Formula & Symmetry & System & Theory & Remark & Result \\
\hline
MgV1.25Al0.75O4 & I41/a & random alloy & r2SCAN+U & - & interaction parameter 0.187 eV per shared site; net spin moment 0.00 μB/atom; volume above Vegard's law 0.3 % \\
HgOsCl6 & C2/c & 189Os Mössbauer spectrum & r2SCAN+rVV10 & - & quadrupole coupling (Os) 12.24 mm/s; field gradient Vzz (Os) 17.2 ×10²¹ V/m²; field gradient's asymmetry (Os) 0.33 \\
NbMnPd4 & C2/m & - & r2SCAN + SOC & - & orbital moments (spins along [1 −0.04 0.34], Mn) 0.020 μB; orbital moments (spins along [−0.04 1 −0.35], Mn) 0.012 μB \\
Ba2CuIr3O12 & P-1 & - & r2SCAN+U & - & magnetisation 0.007 T; spin polarisation at Fermi level -34 % \\
WPtCuO6 & #7 & - & DFT (r2SCAN) & - & rms displacement at 298 K (Cu, a) 0.074 Å; rms displacement at 298 K (Cu, b) 0.074 Å; rms displacement at 298 K (Cu, c) 0.061 Å; rms displacement at 298 K (Pt, a) 0.055 Å; rms displacement at 298 K (Pt, b) 0.055 Å; rms displacement at 298 K (Pt, c) 0.048 Å \\
IrRu & #51 & - & DFT (r2SCAN) & - & quadrupole coupling size (Ir) 10.7 MHz; highest NQR line (Ir) 5.47 MHz \\
ZnAuPd2Sc4 & #166 & - & DFT (r2SCAN) & - & quadrupole coupling size (Au) 17.5 MHz; highest NQR line (Au) 8.73 MHz \\
CdGeAs2(100) (I-42d) with an AlInAs2(001) (P-4m2) [zincblende (100)] overlayer, lattice match 4 & - & - & r2SCAN+rVV10 & not checked against measurements & valence offset (film less substrate) -0.23 eV \\